DFT results

C15b AuBe5 was studied in DFT-r2SCAN, where its formation energy equals -0.09 eV atom⁻¹.
Cu2PtS6 (space group Pnnm) was studied in DFT-r2SCAN, where its formation energy equals -0.23 eV atom⁻¹.
Cs2CaCl4 (space group I4/mmm) was studied in DFT-r2SCAN, where its formation energy equals -2.52 eV atom⁻¹.
Within DFT-r2SCAN, U11N9 (space group C2/m) is found to have a formation energy of -1.32 eV atom⁻¹.
AcS (space group Fm-3m) was studied in DFT-r2SCAN, where its formation energy equals -2.30 eV atom⁻¹.
Within DFT-PBE, BeSiN2 (space group P3m1) is found to have a formation energy of -0.88 eV atom⁻¹.
PbFe4As10O22 (space group P-1) was studied in r2SCAN+U+rVV10, where its formation energy equals -1.46 eV atom⁻¹.
Within DFT-r2SCAN, CeMn2Si2 (space group I4/mmm) is found to have a formation energy of -0.61 eV atom⁻¹.
Within DFT-PBE, Li10Be2O7 (space group C2) is found to have a formation energy of -1.97 eV atom⁻¹.
Cu4TiSe4 (space group P-43m) was studied in HSEsol, where its formation energy equals -0.65 eV atom⁻¹.
RbCoBr3 (space group P6_3/mmc) was studied in r2SCAN+rVV10, where its formation energy equals -1.20 eV atom⁻¹.
When NaNbO3 (orthorhombic, Pbcm) is measured, the formation enthalpy is -1287 kJ/mol (298 K). tetragonal NaNbO3 (space group P4/mbm) was studied in DFT-r2SCAN, where its formation energy equals -2.73 eV atom⁻¹.
Within DFT-r2SCAN, Ba2CuAuO2 (space group R-3m) is found to have a formation energy of -1.71 eV atom⁻¹.
Within r2SCAN+rVV10, Tl4BiO2F3 (space group P4/nmm) is found to have a formation energy of -1.52 eV atom⁻¹.
Mn2Ni2Cu (space group I4mm) was studied in DFT-r2SCAN, where its formation energy equals -0.17 eV atom⁻¹.
Within r2SCAN+rVV10, Cs8Co2Se6I3 (space group Cm) is found to have a formation energy of -1.18 eV atom⁻¹.